{"formula": "clean silicon (001) surface with a 2×1 reconstruction", "case": "reaction SiH3CH3(g) → SiH2CH3* + H* (dissociative adsorption) at the two atoms of one dimer (bare Si and bare Si), surface cell area 2.36 nm²", "xc": "RPBE//r²SCAN+rVV10", "remark": "not checked against measurements", "adsorption energy before reaction (negative if bound) [eV]": 0.07, "reaction energy (from the separated reactants to the product) [eV]": -1.67}
{"formula": "amorphous SiO2 with 4.1 OH per nm²", "case": "etch step (*O)2SiF2 + H2(g) → (*O)SiHF2 + *OH (H2 breaking the Si-O back bond; once the site has reacted with 1 HF), at the Si that starts bonded to F at 1.57, F at 1.58, O at 1.60 and O at 1.61 Å, whose 1.61 Å bond breaks, 1.45 nm² cell", "xc": "r²SCAN+rVV10", "remark": "not checked against measurements; one patch of a glass that a learned potential made; one site of one small amorphous model; the surface is metastable, as it has a lower form", "adsorption energy before reaction (negative if bound) [eV]": -0.04, "reaction energy (from the separated reactants to the product) [eV]": 0.79, "reaction energy (from the separated reactants to the product, at the best site found) [eV]": 0.69}
{"formula": "amorphous Si3N4 surface terminated with 4.3 NH2 and 4.3 NH per nm²", "case": "etch step (*N)3SiF + H2O(g) → (*N)2SiF(OH) + *NH (H2O breaking the Si-N back bond), site: Si, initial bonds: F 1.61 Å, N 1.74 Å, N 1.74 Å, N 1.75 Å, bond broken: 1.74 Å, cell area: 1.16 nm²", "xc": "RPBE//r²SCAN+rVV10", "remark": "not checked against measurements; one patch of a glass that a learned potential made; one site of one small amorphous model; the surface is metastable, as it has a lower form", "adsorption energy before reaction (negative if bound) [eV]": -0.18}
{"formula": "Si(110) surface with its remaining dangling bonds terminated by H", "case": "reaction SiH2Cl2(g) → SiH2Cl* + Cl* (dissociative adsorption) at two bonded surface atoms (bare Ge and bare Ge), surface cell area 1.25 nm²", "xc": "HSE06-D3(BJ)//r²SCAN+rVV10 with a CCSD(T) cluster correction", "remark": "not checked against measurements", "adsorption energy before reaction (negative if bound) [eV]": -0.42, "reaction energy (from the separated reactants to the product) [eV]": -1.76}
{"formula": "adsorbate-free Re(0001)", "case": "reaction MoCl5 → MoCl4* + Cl* (dissociative adsorption), surface cell area 1.05 nm²", "xc": "rev-vdW-DF2//r²SCAN+rVV10", "remark": "not checked against measurements", "adsorption energy before reaction (negative if bound) [eV]": -4.91, "reaction energy (from the separated reactants to the product) [eV]": -4.97, "reaction energy (from the separated reactants to the product, at the best site found) [eV]": -5.70}
{"formula": "Ge(001)-(2×1):Cl surface, apart from the reacting sites", "case": "reaction SiH2Cl2(g) → SiHCl2* + H* (dissociative adsorption) at the two atoms of one dimer (bare Ge and bare Ge), surface cell area 2.56 nm²", "xc": "HSE06-D3(BJ)//r²SCAN+rVV10", "remark": "not checked against measurements", "adsorption energy before reaction (negative if bound) [eV]": -0.84, "reaction energy (from the separated reactants to the product) [eV]": -1.78}
{"formula": "Si(001)-(2×1):H surface, apart from the reacting sites", "case": "reaction SiHCl3(g) → SiHCl2* + Cl* (dissociative adsorption; SiHCl2 goes to the P atom and Cl to the Si atom) at the two atoms of one dimer (bare Si and bare P), surface cell area 2.36 nm²", "xc": "r²SCAN+rVV10", "remark": "not checked against measurements", "adsorption energy before reaction (negative if bound) [eV]": -0.36, "reaction energy (from the separated reactants to the product) [eV]": -0.71}
{"formula": "otherwise H-passivated 4H-SiC(0001) surface with bilayer-high steps", "case": "reaction Si2H6(g) → SiH3* + SiH3* (dissociative adsorption; SiH3 goes to the C atom and SiH3 to the Si atom) at an atom of a step's edge and a top atom bonded to it (bare C and bare Si), surface cell area 2.62 nm²", "xc": "ωB97M-V//r²SCAN+rVV10", "remark": "not checked against measurements", "adsorption energy before reaction (negative if bound) [eV]": -0.78, "reaction energy (from the separated reactants to the product) [eV]": -2.83}
{"formula": "hydroxylated m-HfO2(-111) (2.3 terminal OH nm⁻², 2.3 bridging OH nm⁻²)", "case": "reaction O-H* + Hf(OtBu)4 → O-Hf(OtBu)3* + tBuOH (first ligand exchange), surface cell area 1.31 nm²", "xc": "RPBE//r²SCAN+rVV10", "remark": "not checked against measurements", "adsorption energy before reaction (negative if bound) [eV]": 1.78, "reaction energy (from the separated reactants to the separated products) [eV]": 0.64, "reaction energy (from the separated reactants to the separated products, at the best site found) [eV]": 0.71, "reaction energy (from the separated reactants to the adsorbed products, before desorption) [eV]": 1.72, "desorption energy of the gaseous product [eV]": -1.08}